crystal; case; functional; remark; migration barrier of the pair of substitutional Si and a vacancy on Cu sites (along [-101]) [eV]; migration barrier of the pair of substitutional Si and a vacancy on Cu sites (along [1-21]) [eV]
Si diffusion along the coincidence interface of Cu(111) with bcc Ta(110); matched at 14:10 surface cells, rotated by 10.2°, Ta strained by 3.1% and -2.7%; r2SCAN; "this method missed its lab check; an idealized interface; may depend on the cell's width"; 1.15; 1.15
Si diffusion along the coincidence interface of Cu(111) with Si-terminated 3C-SiC(111); matched at 13:9 surface cells, rotated by 13.9°, SiC strained by -1.4% and -1.4%; RPBE; "the same calculation in r2SCAN missed its lab check; an idealized interface"; 0.84; 0.84